formula & space group & theory & remark & result \\
\hline
ThFe4Co & P-6m2 & DFT-r2SCAN & - & mass per unit volume 9.39 g cm⁻³; energy relative to the most stable decomposition products 64 meV per atom; cohesive energy of the solid 4.91 eV/atom; DOS(E$_F$) 0.63 per eV per atom \\
Sc5SbSe4 & Immm & DFT-PBEsol & - & mass per unit volume 5.34 g cm⁻³; energy relative to the most stable decomposition products 44 meV per atom; DOS(E$_F$) 0.56 per eV per atom \\
(0 0 1) Cu$_2$CdSiTe$_2$S$_2$ surface & No. 42 & r2SCAN+rVV10 & may be polar & surface energy γ 0.84 J/m2 \\
SmAlGe & No. 109 & DFT-r2SCAN & 4f moments left out & magnetic moment 0.00 μ_B/atom \\